PBEsol run on Ti9Bi4O18 [P-1], neutral vacancy on the O sublattice, O-rich finished: formation enthalpy = 5.36 eV
r2SCAN+rVV10 run on InZn12Cs7Se16 [P1], neutral vacancy on the Zn sublattice, Zn-rich finished: formation enthalpy = 0.33 eV
r2SCAN run on Zn2Cd2Cu2GeS7 [Imm2], neutral vacancy on the Cd sublattice, Cd-rich finished: formation enthalpy = 3.03 eV
HSE06+D3 run on AlLuTe3 [Pnma], neutral vacancy on the Te sublattice, Te-rich finished: formation enthalpy = 2.83 eV
r2SCAN run on Si3C3H4 [Imm2], neutral vacancy on the Si sublattice, Si-rich finished: formation enthalpy = 0.19 eV
r2SCAN run on CrSi11O25 [P1], neutral vacancy on the O sublattice, O-rich finished: formation enthalpy = 2.29 eV
r2SCAN run on TaSc2N3 [Pnma], neutral vacancy on the N sublattice, N-rich finished: formation enthalpy = 3.34 eV
HSE06 run on cubic pyrochlore scandium pyrogermanate, neutral vacancy on the O sublattice, O-rich finished: formation enthalpy = 4.45 eV
r2SCAN run on Ir6Ag4O19 [Imm2], neutral vacancy on the O sublattice, O-rich finished: formation enthalpy = 0.44 eV
r2SCAN run on V16Nb17Ge15 [Cm], neutral vacancy on the Nb sublattice, Nb-rich finished: formation enthalpy = 0.01 eV
r2SCAN run on Ba2ZrNbO6 [P-3], neutral Zr vacancy, Zr-rich finished: formation enthalpy = 2.35 eV
r2SCAN run on Be3Li10O8 [P2/c], neutral vacancy on the Be sublattice, Be-rich finished: formation enthalpy = 7.81 eV